Computed values

compound, symmetry, theory, remark, E_form [eV atom⁻¹]
trigonal BiAlO4, "P3_221, No. 154", r2SCAN, doubtful: it includes the strain energy of another functional's geometry, -1.66